{"formula": "a-Ga-Zn-O (cation ratio Ga:Zn = 1:2)", "case": "Zn atom (bonded to 4 O; 3.79 Å from the defect) at interstitial H (charge -1; as a hydroxyl; nearest metals Zn at 2.4 Å, Zn at 2.4 Å, Zn at 2.7 Å, Zn at 2.9 Å and Ga at 3.3 Å)", "xc": "LAK on r²SCAN geometries", "remark": "such values missed their lab check; a learned potential made the glass; metals trap two of the electrons, and in HSE06 such forms are almost never as stable as charge +1; includes a lasting rearrangement of the glass", "quadrupole coupling C_Q of ⁶⁷Zn [MHz]": 34.0}